Computed values

PbSrSn2O6 [I-42m] | MACE-MPA-0 (machine-learned potential) | frequency of the lowest Γ-point optical mode (negative values denote imaginary frequencies) -96.91 cm-1
layered NbLiO2, biaxial ε∥ = +1%, (0001) plane | PBE | frequency of the lowest Γ-point optical mode (negative values denote imaginary frequencies) 63.35 cm-1 | ε∞ (isotropic average) 8.783
Zn5C2Te [P-62m] | MACE-MPA-0+D3(BJ) (machine-learned potential) | frequency of the lowest Γ-point optical mode (negative values denote imaginary frequencies) 36.35 cm-1
CdLiPO4 [I-4], +1.6% biaxial strain in (110), no Poisson relaxation | PBE | frequency of the lowest Γ-point optical mode (negative values denote imaginary frequencies) 132.6 cm-1 | ε∞ (isotropic average) 2.754 | long-wavelength refractive index n∞ averaged over polarisation directions 1.660
ordered ZnS0.5Se0.5 [P3m1], under uniaxial strain of -1% in the [11-20] direction | PBE | frequency of the lowest Γ-point optical mode (negative values denote imaginary frequencies) 57.93 cm-1
CoIrMo2 [P3m1] | MACE-MPA-0 (machine-learned potential) | frequency of the lowest Γ-point optical mode (negative values denote imaginary frequencies) 41.86 cm-1
WO3 [Pm-3m], +3% biaxial strain in the (001) plane | LAK | frequency of the lowest Γ-point optical mode (negative values denote imaginary frequencies) -418.3 cm-1
ScHf2Nb [Pmm2] | MACE-MPA-0 (machine-learned potential) | frequency of the lowest Γ-point optical mode (negative values denote imaginary frequencies) 37.34 cm-1
LaAl2BO6 [R32] | MACE-MPA-0 (machine-learned potential) | frequency of the lowest Γ-point optical mode (negative values denote imaginary frequencies) 52.86 cm-1
Ca4RbAsO3 [P-6m2], under uniaxial strain of -0.8% in the [0001] direction | PBE | frequency of the lowest Γ-point optical mode (negative values denote imaginary frequencies) -28.91 cm-1 | ε∞ (isotropic average) 4.343 | long-wavelength refractive index n∞ averaged over polarisation directions 2.084
Sn2Ge3Si3 [P3m1] | PET-OMAD-S (machine-learned potential) | frequency of the lowest Γ-point optical mode (negative values denote imaginary frequencies) 39.65 cm-1
CuTi [P-6m2], -2.4% biaxial strain in (0001), no Poisson relaxation | MACE-MPA-0 (machine-learned potential) | frequency of the lowest Γ-point optical mode (negative values denote imaginary frequencies) 116.9 cm-1